Computed values

LAK on r2SCAN geometries run on non-crystalline In–Ga–Zn oxide with [In]:[Ga]:[Zn] = 1:3:6, Ga atom (bonded to 5 O at 1.85 to 2.04 Å), no defects, quench #8 (remark: such values missed their lab check; a learned potential made the glass) finished: C_Q (e²qQ/h) of ⁷¹Ga = -18.8 MHz
r2SCAN+rVV10 run on MgZnSe2 [P-4m2], interstitial As, an ordered alloy (remark: the spin is unsure; a lower state may be missing) finished: N_unpaired (q = +1) = 0.0, N_unpaired (q = 0) = 1, N_unpaired (q = -1) = 0.0, on-site magnetic moment of As in the 0 charge state, integrated over the PAW sphere = 0.31 μB
RPBE//rev-vdW-DF2 run on Si2H6* on Ni/Si-terminated NiSi(111) precovered with 8.6 CO/nm², A = 1.16 nm² (remark: the same calculation in rev-vdW-DF2 missed its lab check on clean surfaces; the surface itself rearranges) finished: chemisorption or physisorption energy (negative if bound) = 0.31 eV
HISS run on N_2O≡Si• dangling bond with added Cl, near the Si2N2O/Si(001) interface, 3.5 Å into the a-Si2N2O from interface 1 (remark: one site in one model; shallow levels aren't counted; a lower structure may be missing) finished: charge state stable for all Fermi levels in the Si band gap = 0.00 e
LAK on r2SCAN geometries run on non-crystalline In–Ga–Zn oxide with [In]:[Ga]:[Zn] = 3:2:1, O atom (bonded to 1 In and 3 Ga at 1.91 to 2.13 Å), no defects, quench #7 (remark: such values missed their lab check; a learned potential made the glass) finished: C_Q (e²qQ/h) of ¹⁷O = 1.41 MHz
LAK on r2SCAN geometries run on a-GaZnO (Ga:Zn = 5:1), Ga atom (bonded to 4 O; 2.52 Å from the defect) at an O vacancy holding two H (charge 0; as two H on metals; the missing O was bonded to 3 Ga; nearest metals Ga at 1.7 Å, Ga at 1.9 Å, Ga at 2.3 Å, Ga at 3.3 Å and Ga at 3.4 Å) (remark: such values missed their lab check; a learned potential made the glass) finished: C_Q (e²qQ/h) of ⁷¹Ga = -12.0 MHz
DD-PBE0 on HSE06 geometries run on diamond-cubic Ge [Fd-3m], vanadium (V, which isn't a vacancy) on Ge's site, at the measured lattice, charge -1, spin 1, about Td symmetry, nucleus: V with 4 Ge at 2.46 to 2.47 Å, part of the defect and with the most spin (remark: not checked against measurements) finished: ⁵¹V quadrupolar coupling constant = 0.00 MHz
rev-vdW-DF2//r2SCAN+rVV10 run on hydroxyl-covered (0001) face of hexagonal La2O3 with an areal density of 10.0 OH nm⁻², reaction O-H* + O-TiCl3* → (O)2TiCl2* + HCl (later ligand exchange; following O-H* + TiCl4 → O-TiCl3* + HCl; the grafted Ti is bonded to one O and two OH of the surface), surface supercell of 1.20 nm² (remark: r2SCAN+rVV10 missed its lab check on barriers; no saddle was found) finished: activation barrier = 1.28 eV
RPBE//r2SCAN+rVV10 run on geminal-silanol-terminated α-quartz SiO2(0001) (9.7 OH nm⁻²), etch step (*O)SiF3 + HCl(g) + NH3(g) → *OH + NH3(g) + SiClF3(g) (HCl breaking the last Si-O back bond, with NH3 as the proton's relay; once the site has reacted with 1 HF), in-plane cell area of 1.44 nm² (remark: r2SCAN+rVV10 missed its lab check on barriers; a barrierless path may exist; a higher saddle may lie on the way; the saddle covers only a later part of the step) finished: barrier height relative to the separated reactants = 1.56 eV
RPBE//rev-vdW-DF2 run on reaction ScCp3(g) + SiH4(g) → ScSi(s) + 3 CpH(g) + 1/2 H2(g) (remark: this method missed its lab check, putting depositions too far uphill) finished: ΔE_el for the reaction = 0.81 eV, reaction Gibbs energy at 200 °C with all gaseous species at partial pressures of 1 bar = -0.27 eV, reaction Gibbs energy at 300 °C with all gaseous species at partial pressures of 1 bar = -0.51 eV, reaction Gibbs energy at 400 °C with all gaseous species at partial pressures of 1 bar = -0.74 eV
ωB97M-V/SMD//B3LYP-D4 run on HF-induced rupture of the Si-O linkage in the Si(C6H5)(OH)2-OSiH3 cluster (a model of a low-k film or a silane monolayer) in aqueous solution, 3 extra explicit H2O, [etchant] = 1 M, associative pathway (remark: this method missed its lab check; in ωB97M-V/SMD it lies below a neighboring minimum, so is no barrier from that side) finished: free energy of the hydrogen-transfer transition state TS2 with respect to the isolated reactants at 25 °C = 38.7 kJ/mol
r2SCAN+rVV10 run on a-GeS2, reaction Ge-S + HCl → Ge-Cl + H-S of one molecule with one Ge-S bond, product of attack on a representative 2.27 Å Ge–S bond, attacked Ge initially coordinated by 4 S, leaving S by 2 Ge at 82° to that bond (remark: a learned potential made the glass) finished: Ge···S separation of the attacked centre and the leaving atom = 4.02 Å, Ge–Cl_mol distance at the attacked Ge = 2.22 Å, distance between the Cl of the molecule and the transferred H = 4.40 Å, distance d(S–H) between the leaving and transferred atoms = 1.35 Å
r2SCAN + T-matrix and Boltzmann transport run on 4H-SiC [P63mc], Ca on C's site, 4H polytype, hexagonal (h) C site, charge +2, Ca relaxed off the site, no free-carrier scattering, 1e20 defects/cm³ (remark: this method missed its lab check on dopants that give free carriers; the defect's scattering is probably a little low; rough, as its electronic state depends on the k-points) finished: mean phonon-defect scattering rate τ⁻¹ at a frequency of 2 THz = 1.1 ns⁻¹, mean phonon-defect scattering rate τ⁻¹ at a frequency of 3 THz = 14 ns⁻¹, mean phonon-defect scattering rate τ⁻¹ at a frequency of 4 THz = 410 ns⁻¹, mean phonon-defect scattering rate τ⁻¹ at a frequency of 6 THz = 170 ns⁻¹, mean phonon-defect scattering rate τ⁻¹ at a frequency of 8 THz = 170 ns⁻¹, mean phonon-defect scattering rate τ⁻¹ at a frequency of 12 THz = 170 ns⁻¹
PBE0-D3(BJ)/SMD//B3LYP-D4 with 12 explicit outer waters run on the aqueous equilibrium [As(C2H3O2)(OH)2] + C2H4O2 ⇌ [As(C2H3O2)2(OH)(H2O)], ligand, in any protonation state: acetate (remark: not checked against measurements, and ωB97M-V/SMD's mean absolute error on binding constants is 2.5 log units) finished: log K at 25 °C = -6.0
r2SCAN+rVV10 run on single Cr atom on suspended pristine single-layer 1H-WSe2, 2% biaxial tension applied, adsorption minimum, periodically repeated 81-atom sheet finished: HOMO energy referenced to vacuum at the atom-bearing face = -4.14 eV, energy of the lowest unoccupied state referenced to the atom-side vacuum level = -3.99 eV
HSE06 on r2SCAN geometries run on a-GaZnO (Ga:Zn = 1:5), O atom (neighbours Ga at 1.94 Å (which has 3 O), Zn at 1.99 Å (4 O), Zn at 2.04 Å (4 O), Zn at 2.05 Å (4 O); 3.47 Å from the defect) at an O vacancy holding one H (charge -1; as H on metal; the missing O was bonded to 1 Ga and 3 Zn; nearest metals Ga at 1.6 Å, Zn at 1.7 Å, Zn at 2.1 Å, Zn at 2.2 Å and Zn at 3.0 Å) (remark: such values missed their lab check; a learned potential made the glass; it may ionize in a larger cell; metals trap two of the electrons, and in HSE06 such forms are almost never as stable as charge +1) finished: C_Q (e²qQ/h) of ¹⁷O = 1.81 MHz, asymmetry η_Q of the quadrupole coupling tensor = 0.18
rev-vdW-DF2 run on Ni(CH2CHCH2)2* → Ni(CH2CHCH2)(CH2CHCH)* + H* on the Al-terminated NiAl(100) surface (remark: this method puts whole depositions too far uphill) finished: reaction energy E_rxn, non-interacting separate adsorbates = -0.74 eV
r2SCAN+rVV10 run on unsupported slab model of β-Ga2O3(010) built from 10 cation layers of the C2/m crystal, indices referred to a 12.2 × 3.0 × 5.8 Å cell, 2 × (2 N substituting for 3 O) per 69 Å² surface cell on each side (remark: not checked against measurements; it may have no barrier to the lower form; only metastable) finished: (d_1,2 − d_bulk)/d_bulk for cation planes numbered from the face with higher E_vac = -10.9 %, (d_2,3 − d_bulk)/d_bulk for cation planes numbered from the face with higher E_vac = 16.7 %, (d_3,4 − d_bulk)/d_bulk for cation planes numbered from the face with higher E_vac = -7.0 %, (d_4,5 − d_bulk)/d_bulk for cation planes numbered from the face with higher E_vac = 4.2 %, (d_5,6 − d_bulk)/d_bulk for cation planes numbered from the face with higher E_vac = -2.7 %, (d_6,7 − d_bulk)/d_bulk for cation planes numbered from the face with higher E_vac = 3.4 %
ωB97M-V/C-PCM//B3LYP-D4 run on reaction of water with Si(SiH3)3-F (a cluster model for silicon previously etched with a halogen) that breaks the Si-F bond in aqueous solution, neat H₂O, associative path, 4 added explicit H₂O (remark: this method missed its lab check; in ωB97M-V/SMD it lies below a neighboring minimum, so is no barrier from that side) finished: free energy of the hydrogen-transfer transition state TS2 with respect to the isolated reactants at 25 °C = 79.8 kJ/mol, Gibbs free energy of the third transition state (Si–F cleavage with 3 H transfers) relative to the separated reactants at 25 °C = 86.9 kJ/mol
hybrid DFT (HSE06) run on rutile tin(IV) oxide, Zn_Sn, charge +1, spin 3/2, about Cs symmetry, nucleus: O with 2 Sn at 2.18 to 2.19 Å and 1 Zn at 2.28 Å, 2.88 Å from the atom with the most spin (remark: a lower, rearranged state exists) finished: atomic p spin population ρ_p (PAW sphere) = 0.736 electrons
HISS run on zinc-blende ZnSe [F-43m, cubic], Ag_Zn, spin magnetic moments of 1 and 0 μB in charge states 0 and -1, respectively (remark: this method missed its lab check) finished: (0/−) defect level above the top of the valence band = 0.45 eV, (0/−) defect level below the bottom of the conduction band = 2.41 eV; vs measured: ZnSe (F-43m): defect level above the valence band 430 meV (for Ag, acceptor), defect level above the valence band 431 meV, or 0.431 eV (for Ag, acceptor, approximate value, photoluminescence)
PBE0-D3(BJ)/SMD//B3LYP-D4 with no outer waters and a literature proton hydration energy run on aqueous reaction [Ca(C6H5O7)(H2O)5]⁻ → [Ca(C6H5O7)(OH)(H2O)3]²⁻ + H2O + H⁺, ligand, in any protonation state: citrate (remark: the same calculation in ωB97M-V/SMD missed its lab check; the method's mean absolute error on like measurements is 4.1 log units) finished: pKa value at 25 °C = 16.8
binary-encounter-Bethe (BEB) theory on G0W0 levels//ωB97X-D3(BJ) run on gaseous AlMe(OEt), name: ethoxo(methyl)aluminium (remark: not checked against measurements) finished: electron impact energy at maximum σ_ion = 70 eV
DFT (r2SCAN) run on hafnium zirconate (HfZrO4) [Pc, monoclinic], C_O, 2Hf+2Zr-coordinated O site (mean 2.19 Å), net spin polarization 0 μB in the +2 charge state and 1 μB in the +1 charge state, +1 state taken in its metastable configuration (remark: it has rearranged away from the named sites; one charge is never the lowest (negative U); such values missed their lab check) finished: relaxation energy in charge state +2, from the equilibrium geometry of charge state +1 = 1.01 eV, Huang–Rhys factor for lattice relaxation after the charge-state change +1 → +2, evaluated in charge state +2 = 32, effective phonon energy ħΩ in charge state +2, along the +2/+1 configuration coordinate = 25 meV, effective phonon energy ħΩ in charge state +1, along the +2/+1 configuration coordinate = 26 meV
DFT (LDA) run on bilayer of H-WSeTe (Te-W-Se from the bottom) on H-WSeTe (Se-W-Te from the bottom) in AbA BaB stacking, stacking notation starts at the bottom, capitals mark anions (remark: not checked against measurements) finished: valence band edge E_v relative to the vacuum above the top surface = -5.467 eV, vacuum-aligned CBM (top-side vacuum reference) = -4.329 eV
DFT (PBEsol) run on clean (111) surface of copper, band of the symmetric Ru-C stretch of CH bonded to two C and Ru (one mode per cell) at the reacting site after the step RuCp2 → Ru(C5H5)* + C5H5*, simulation cell of 0.9 nm² (remark: the product may have lower forms) finished: mean bond distance of the stretching bonds = 2.146 Å
r2SCAN ΔSCF run on amorphous In-Ga-Zn oxide (In:Ga:Zn = 2:1:2), nearest metal to an H on metal at an O vacancy holding one H (charge -1; with two electrons trapped on metals) (remark: not checked against measurements; a learned potential made the glass; some sites may ionize in a larger cell; most sites are probably less stable than at charge +1) finished: 1-sigma scatter of the Zn 2p core-electron binding energy shift (ΔCEBE) across 7 sites where the atom concerned is zinc = 0.18 eV
BEEF-vdW on rev-vdW-DF2 geometries run on (111) face of bare rhodium, ordered monolayer of the amine C6H7N (R-NH2 → RNH2*, R = phenyl), grafting density 4.6 molecules/nm², 2 per simulation cell (remark: this kind of calculation missed its lab check; such changes were mostly too negative; not every molecule is bonded to the surface) finished: work function change upon coating = -1.76 eV
hybrid DFT (HSE06) run on wurtzite AlN [P63mc], Mg on Al's site next to Zr on Al's site, charge -1, spin 1/2, about Cs symmetry, nucleus: Mg with 4 N at 2.00 to 2.07 Å, part of the defect, 2.94 Å from the atom with the most spin (remark: the isotropic part lacks core polarization) finished: smallest-magnitude principal value of the ²⁵Mg hyperfine tensor = 0.04 MHz, magnesium-25 hyperfine interaction along the principal axis of second-strongest coupling = -0.20 MHz, largest-magnitude principal value of the ²⁵Mg hyperfine tensor = 0.45 MHz
DFT (r2SCAN) run on Ir [Fm-3m], cleavage through a sheet of Ta on Ir sites in the (111) plane, 3.91 Ta per nm² or 1 per 4 primitive cells of the plane, neutral cell, cut between atomic planes 2.22 Å apart (remark: not checked against measurements) finished: rigid ΔW_sep per Ta atom (doped minus pure crystal) = 0.50 eV, peak tensile stress in unrelaxed cleavage = 43.5 GPa, relative change in cohesive strength (peak traction) vs. the pure crystal = 2.4 %
DFT (r2SCAN) run on non-crystalline In–Ga–Zn oxide with [In]:[Ga]:[Zn] = 10:1:1, O atom (bonded to 4 In; 3.36 Å from the defect) at interstitial H (charge +1; as a hydroxyl; nearest metals In at 2.4 Å, In at 2.6 Å, In at 2.7 Å, In at 2.8 Å and In at 3.1 Å) (remark: not checked against measurements; a learned potential made the glass; without the cell's charged background, about 0.2 eV higher per unit of positive charge; with the core hole its sign may differ) finished: initial-state O 1s core-level shift (CLS) from the mean O binding energy in the defect-free film = -0.03 eV, defect-induced initial-state shift in the O 1s binding energy of the same atom = 0.16 eV
DFT (r2SCAN) run on B substituting for Si at the Σ3 (112)[1-10] symmetric tilt grain boundary in diamond-cubic Si, substituting for Si 3.8 Å from the boundary plane, charge state -1, 1 solute per 1.45 nm² (remark: not checked against measurements; no finite-size charge correction; its zero is rough, as the thin grains aren't like the bulk) finished: energy change on moving the solute from a substitutional site in bulk Si to the segregation site = -0.02 eV